formula & case & functional & Bader charge of the reacting W atom at the transition state [e] & Bader charge of the reacting Si atom at the transition state [e] & Bader charge of the reacting N atom at the transition state [e] \\
\hline
bare W(110) & reaction SiH3(NiPr2) → SiH3* + NiPr2* (SiH3(NiPr2) = (diisopropylamino)silane), 1.13 nm² cell & r2SCAN+rVV10 & 0.50 & 1.32 & -1.14 \\